DFT results

Formula	Symmetry	Theory	Remark	Harmonic average of the effective mass of holes over crystal directions [mₑ]
SrVNO₂	P4mm	MGGAC	doubtful	1.429
Pb3CdSSe3	Imm2	rVV10	-	0.235